DFT results

At the DFT-LDA level, Sr2Au6In (space group Fm-3m) (remark: doubtful) shows a density of states N(E) averaged over approximately E_F ± 0.2 eV of 0.253 states/eV per atom.
At the PBEsol+SOC level, Ru2Al3 (space group I4/mmm) ((001) in-plane biaxial strain of -0.5%) shows a density of states N(E) averaged over approximately E_F ± 0.2 eV of 0.280 states/eV per atom.
According to HSE, Ir5Ni (space group Cmmm) (same cell size and shape as Co5Ni) has a density of states N(E) averaged over approximately E_F ± 0.2 eV of 0.670 states/eV per atom.
At the r²SCAN level, TaRhCoZn (space group F-43m) ((110) in-plane biaxial strain of +3.6%) shows a density of states N(E) averaged over approximately E_F ± 0.2 eV of 0.396 states/eV per atom, an avg. Fermi velocity v_F of 3.107 10⁵ m/s, a degree of spin polarisation around E_F of 81.87 % and a maximum local spin moment of 1.327 Bohr magnetons.
According to SOGGA, Ni5FeCo4 (space group P4/mmm) (same cell size and shape as Mn5FeCo4) has a density of states N(E) averaged over approximately E_F ± 0.2 eV of 1.781 states/eV per atom, a degree of spin polarisation around E_F of -78.48 % and a maximum local spin moment of 2.784 Bohr magnetons.
At the TM level, Li3Zn (space group Fm-3m) shows a density of states N(E) averaged over approximately E_F ± 0.2 eV of 0.449 states/eV per atom and an avg. Fermi velocity v_F of 7.511 10⁵ m/s.
According to GGA-PBEsol, Lu3PbC (space group Pm-3m) has a density of states N(E) averaged over approximately E_F ± 0.2 eV of 0.423 states/eV per atom, a G_Hill of 69.51 GPa, a Hill-averaged Young's modulus of 166.3 GPa, a second-order elastic constant C11 of 201.6 GPa, a second-order elastic constant C12 of 36.11 GPa and a second-order elastic constant C44 of 61.88 GPa.
At the HSE level, ZrPtSi (space group P63mc) shows a density of states N(E) averaged over approximately E_F ± 0.2 eV of 0.174 states/eV per atom.
According to DFT-LDA, FeCu4S5 (space group I-4) has a density of states N(E) averaged over approximately E_F ± 0.2 eV of 0.670 states/eV per atom, a degree of spin polarisation around E_F of 27.87 % and a maximum local spin moment of 2.617 Bohr magnetons.
According to WC, Sc2InS (space group R-3m) (+1.5% strain applied along the [1-100] axis) has a density of states N(E) averaged over approximately E_F ± 0.2 eV of 0.522 states/eV per atom and an avg. Fermi velocity v_F of 3.793 10⁵ m/s.
According to HSE, Ti3V2N4 (space group C2/m) (under 4 GPa pressure) has a density of states N(E) averaged over approximately E_F ± 0.2 eV of 0.161 states/eV per atom.
According to LDA (VWN), TiSb (space group P2_13) (same cell size and shape as ZrSb) has a density of states N(E) averaged over approximately E_F ± 0.2 eV of 0.710 states/eV per atom.
According to r²SCAN, Zr2PdMn3Al2 (space group P3m1) (no spin) has a density of states N(E) averaged over approximately E_F ± 0.2 eV of 0.970 states/eV per atom and an E − E_FM (FM-initialized reference) of 848.3 meV per Mn atom.
At the rev-vdW-DF2 level, TiPt2S3Se3 (space group P3m1) (+1.6% biaxial strain in the (0001) plane, other dimensions held) shows a density of states N(E) averaged over approximately E_F ± 0.2 eV of 0.207 states/eV per atom, an energy difference ΔE with respect to the unstrained lattice of 5.556 meV atom⁻¹ and a mean biaxial stress (tension positive) of 2.844 GPa.
At the MS2 level, BaYCu2Ga2 (space group P-3m1) (+2.4% strain applied along the [1-100] axis) shows a density of states N(E) averaged over approximately E_F ± 0.2 eV of 0.664 states/eV per atom.
At the r²SCAN level, CrWN2 (space group Pmm2) ((001) in-plane biaxial strain of -1.6%) shows a density of states N(E) averaged over approximately E_F ± 0.2 eV of 0.607 states/eV per atom, an avg. Fermi velocity v_F of 3.329 10⁵ m/s, an energy difference ΔE with respect to the unstrained lattice of 13.30 meV atom⁻¹ and a mean biaxial stress (tension positive) of -14.72 GPa.
At the DFT-LDA level, CuAl8 (space group I4/mmm) ((001) biaxial strain, ε_∥ = +2%, ε_⊥ = 0) shows a density of states N(E) averaged over approximately E_F ± 0.2 eV of 0.345 states/eV per atom.
At the DFT-LDA level, Ni2Mn (space group P-3m1) (remark: not the ground state) shows a density of states N(E) averaged over approximately E_F ± 0.2 eV of 1.570 states/eV per atom, an avg. Fermi velocity v_F of 2.394 10⁵ m/s, a degree of spin polarisation around E_F of 37.85 %, a second-order elastic constant C11 of 398.3 GPa, a second-order elastic constant C12 of 195.0 GPa and a second-order elastic constant C13 of 90.32 GPa.
At the rMS-RPBEl level, VCoGe (space group P4/nmm) shows a density of states N(E) averaged over approximately E_F ± 0.2 eV of 0.299 states/eV per atom.
At the r²SCAN level, BaAg2MnS4 (space group I222) shows a density of states N(E) averaged over approximately E_F ± 0.2 eV of 0.410 states/eV per atom, a degree of spin polarisation around E_F of 74.13 % and a maximum local spin moment of 3.524 Bohr magnetons.
At the r²SCAN level, MnFe5PtCo (space group Amm2) (under 2.5 GPa pressure) shows a density of states N(E) averaged over approximately E_F ± 0.2 eV of 0.400 states/eV per atom, a degree of spin polarisation around E_F of -25.39 % and a maximum local spin moment of 3.224 Bohr magnetons.
According to r²SCAN, Pb4Rh2Au2CN (space group I4/mmm) (remark: doubtful) has a density of states N(E) averaged over approximately E_F ± 0.2 eV of 0.356 states/eV per atom.
According to WC, AlB2 (space group P6/mmm) has a density of states N(E) averaged over approximately E_F ± 0.2 eV of 0.124 states/eV per atom.
According to MS0, Cs2NaVI6 (space group P-3m1) (remark: doubtful: the average over energy may be far from the value at the Fermi level itself, and can even change the other way) has a density of states N(E) averaged over approximately E_F ± 0.2 eV of 0.527 states/eV per atom.
According to r²SCAN-L, Ti4CuAl (space group P4/mmm) has a density of states N(E) averaged over approximately E_F ± 0.2 eV of 0.872 states/eV per atom.
According to r²SCAN, BaLuCuAlO5 (space group P4mm) (on the lattice of BaLuCuFeO5) has a density of states N(E) averaged over approximately E_F ± 0.2 eV of 0.085 states/eV per atom.
According to LAK, RuNiCu5Al (space group Pmm2) has a density of states N(E) averaged over approximately E_F ± 0.2 eV of 0.715 states/eV per atom.
According to DFT-LDA, PdIn2F5 (space group P4/mmm) (+2% biaxial strain in the (001) plane, other dimensions held) has a density of states N(E) averaged over approximately E_F ± 0.2 eV of 0.067 states/eV per atom.
According to optB88-vdW, AuSi4P2 (space group C2/m) has a density of states N(E) averaged over approximately E_F ± 0.2 eV of 0.267 states/eV per atom.
According to DFT-LDA, Ag (space group Fm-3m) (+1.5% biaxial strain in the (111) plane, other dimensions held) has a density of states N(E) averaged over approximately E_F ± 0.2 eV of 0.261 states/eV per atom, an avg. Fermi velocity v_F of 14.32 10⁵ m/s, an energy difference ΔE with respect to the unstrained lattice of 6.625 meV atom⁻¹ and a mean biaxial stress (tension positive) of 4.150 GPa.
At the HSE level, Ag2CuSn2 (space group I4mm) shows a density of states N(E) averaged over approximately E_F ± 0.2 eV of 0.304 states/eV per atom.
At the r²SCAN level, WRu2Ni (space group P4/mmm) shows a density of states N(E) averaged over approximately E_F ± 0.2 eV of 0.534 states/eV per atom, an avg. Fermi velocity v_F of 4.979 10⁵ m/s, a G_Hill of 159.2 GPa, a Hill-averaged Young's modulus of 408.1 GPa, a second-order elastic constant C11 of 476.4 GPa and a second-order elastic constant C12 of 187.1 GPa.